Crystal  Space group  Theory  Elastic stiffness coefficient c<sub>13</sub> [GPa]  Elastic stiffness coefficient c<sub>33</sub> [GPa]  Elastic stiffness coefficient c<sub>44</sub> [GPa]  ν<sub>VRH</sub>  Polycrystalline longitudinal elastic wave velocity v<sub>l</sub> [km/s]  Shear sound speed (polycrystalline) [km/s]
HgZn3Se4  P-4m2  DFT (r2SCAN)  51.48  83.91  33.06  0.323  3.928  2.009